Computed values

Q: What does DFT-HSE06 give for triclinic In₃AgTe₅ [No. 1]?
A: The cell volume per atom is 36 Å³ per atom.